Computed values

formula, system, method, remark, electromechanical coupling kt² [%]
cation-deficient wurtzite ZnO with 2.08% of cation sites vacant to compensate Ga on 4.17% of cation sites, "fully relaxed, single Zn45Ga2O48 SQS", HSE06, not checked against measurements, 6.8
B-doped wurtzite AlN with B on 4.17% of cation sites, "(0001) film, -1% biaxial strain, one Al46B2N48 SQS", r2SCAN+rVV10, this method missed its lab check, 4.6
wurtzite Al0.75Sc0.25N with Zn on 4.17% of the cation sites and Zr on 4.17% of the cation sites, "stress-free, one quasi-random Al32Sc12Zr2Zn2N48 cell", HSE06, the same calculation in r2SCAN+rVV10 missed its lab check, 18.0
"wz-Al0.75Sc0.25N:Zn,Hf with 2.08% Zn and 2.08% Hf as percentages of all cation sites", "fully relaxed, single Al34Sc12HfZnN48 SQS", HSE06, the same calculation in r2SCAN+rVV10 missed its lab check, 16.2
"wz-GaN:Li,Si with 4.17% Li and 8.33% Si as percentages of all cation sites", "fully relaxed, single Ga42Si4Li2N48 SQS", GGA-PBEsol, not checked against measurements, 1.6
"columnar-ordered Sc-substituted wurtzite AlN (Sc on 33.3% of cation sites, filled columns parallel to the c axis)", "relaxed lattice, Al32Sc16N48 simulation cell", HSE06, the same calculation in r2SCAN+rVV10 missed its lab check, 19.1
wurtzite ZnO with Li on 25% of the cation sites and In on 25% of the cation sites, "stress-free, one quasi-random Zn24Li12In12O48 cell", HSE06, not checked against measurements, 20.5
"wz-AlN:Ca,Ti with 16.7% Ca and 16.7% Ti as percentages of all cation sites", "(0001) film, +1% biaxial strain, one Al32Ca8Ti8N48 SQS", GGA-PBEsol, the same calculation in r2SCAN+rVV10 missed its lab check, 12.1
wurtzite Al0.75Sc0.25N with La on 8.33% of the cation sites, "(0001) film at +2% biaxial strain, one quasi-random Al32Sc12La4N48 cell", LDA, the same calculation in r2SCAN+rVV10 missed its lab check, 26.1
Y-doped wurtzite GaN with Y on 16.7% of cation sites, "(0001) film, +2% biaxial strain, one Ga40Y8N48 SQS", r2SCAN+rVV10, not checked against measurements, 9.0
wurtzite Al0.67Sc0.33N with Lu on 16.7% of the cation sites, "stress-free, one quasi-random Al24Sc16Lu8N48 cell", GGA-PBEsol, the same calculation in r2SCAN+rVV10 missed its lab check, 37.5
"wz-GaN:Mg,Ge with 16.7% Mg and 16.7% Ge as percentages of all cation sites", "fully relaxed, single Ga32Mg8Ge8N48 SQS", r2SCAN+rVV10, not checked against measurements, 2.3
wurtzite Al0.67Sc0.33N with Lu on 4.17% of the cation sites, "stress-free, one quasi-random Al30Sc16Lu2N48 cell", r2SCAN+rVV10, this method missed its lab check, 23.1
"columnar-ordered La-substituted wurtzite AlN (La on 25% of cation sites, filled columns parallel to the c axis)", "relaxed lattice, Al36La12N48 simulation cell", LDA, the same calculation in r2SCAN+rVV10 missed its lab check, 2.2
"wz-Al0.75Sc0.25N:Mg,Hf with 8.33% Mg and 8.33% Hf as percentages of all cation sites", "fully relaxed, single Al28Sc12Hf4Mg4N48 SQS", GGA-PBEsol, the same calculation in r2SCAN+rVV10 missed its lab check, 29.2
Sc-doped wurtzite GaN with Sc on 41.7% of cation sites, "fully relaxed, single Ga28Sc20N48 SQS", GGA-PBEsol, not checked against measurements, 13.5
B-doped wurtzite Al0.67Sc0.33N with B on 4.17% of cation sites, "fully relaxed, single Al30Sc16B2N48 SQS", LDA, the same calculation in r2SCAN+rVV10 missed its lab check, 27.4
Sc-doped wurtzite AlN with Sc on 25% of cation sites, "(0001) film, -3% biaxial strain, one Al36Sc12N48 SQS", r2SCAN+rVV10, this method missed its lab check, 5.8
wurtzite Al0.75Sc0.25N with Zr on 6.25% of the cation sites and compensating vacancies on 2.08% of the cation sites, "(0001) film at +2% biaxial strain, one quasi-random Al32Sc12Zr3N48 cell", r2SCAN+rVV10, this method missed its lab check; functionals disagree widely, 29.3
wurtzite GaN with Sc on 16.7% of the cation sites, "(0001) film at +2% biaxial strain, one quasi-random Ga40Sc8N48 cell", r²SCAN, not checked against measurements, 7.8
"wz-AlN:Zn,Zr with 16.7% Zn and 16.7% Zr as percentages of all cation sites", "(0001) film, +3% biaxial strain, one Al32Zn8Zr8N48 SQS", LDA, the same calculation in r2SCAN+rVV10 missed its lab check, 26.3
Yb-doped wurtzite AlN with Yb on 33.3% of cation sites, "fully relaxed, single Al32Yb16N48 SQS", HSE06, the same calculation in r2SCAN+rVV10 missed its lab check, 16.0
wurtzite Al0.67Sc0.33N with La on 8.33% of the cation sites, "(0001) film at +2% biaxial strain, one quasi-random Al28Sc16La4N48 cell", r²SCAN, the same calculation in r2SCAN+rVV10 missed its lab check, 23.7
"wz-AlN:Ca,Zr with 16.7% Ca and 16.7% Zr as percentages of all cation sites", "(0001) film, +2% biaxial strain, one Al32Ca8Zr8N48 SQS", GGA-PBEsol, the same calculation in r2SCAN+rVV10 missed its lab check, 21.6
"wz-GaN:Ca,Hf with 16.7% Ca and 16.7% Hf as percentages of all cation sites", "(0001) film, 0% biaxial strain, one Ga32Ca8Hf8N48 SQS", r2SCAN+rVV10, not checked against measurements, 7.1
Gd-doped wurtzite AlN with Gd on 8.33% of cation sites, "(0001) film, -3% biaxial strain, one Al44Gd4N48 SQS", r²SCAN, the same calculation in r2SCAN+rVV10 missed its lab check, 2.8
"wz-AlN:Mg,Ta with 25% Mg and 12.5% Ta as percentages of all cation sites", "(0001) film, 0% biaxial strain, one Al30Mg12Ta6N48 SQS", r²SCAN, the same calculation in r2SCAN+rVV10 missed its lab check, 14.2
B-doped wurtzite Al0.67Sc0.33N with B on 16.7% of cation sites, "(0001) film, -1% biaxial strain, one Al24Sc16B8N48 SQS", r²SCAN, the same calculation in r2SCAN+rVV10 missed its lab check, 11.1
Mg-doped wurtzite ZnO with Mg on 16.7% of cation sites, "(0001) film, -2% biaxial strain, one Zn40Mg8O48 SQS", r2SCAN+rVV10, not checked against measurements, 6.2
"columnar-ordered Sc-substituted wurtzite GaN (Sc on 41.7% of cation sites, filled columns parallel to the c axis)", "relaxed lattice, Ga28Sc20N48 simulation cell", GGA-PBEsol, not checked against measurements, 12.7
La-doped wurtzite Al0.83Sc0.17N with La on 4.17% of cation sites, "fully relaxed, single Al38Sc8La2N48 SQS", r2SCAN+rVV10, this method missed its lab check, 10.0
Gd-doped wurtzite AlN with Gd on 33.3% of cation sites, "fully relaxed, single Al32Gd16N48 SQS", HSE06, the same calculation in r2SCAN+rVV10 missed its lab check, 10.3